PBE gives VHf₂C₃ in C2/m (uniaxial strain ∥ [010]: +2%, transverse dimensions constant) a calculated energy band gap of 0.00 eV. optB88-vdW gives PbInLa₂Si₂ in Imm2 (remark: doubtful: it includes the strain energy of another functional's geometry) an E_form of -0.36 eV per atom. PBE predicts that Na₂H₂SbI in Pm has an E_form of -0.39 eV per atom. PBE+D3(BJ) predicts that BiSbS3 in C2/m has an electron band mass of 0.21 mₑ.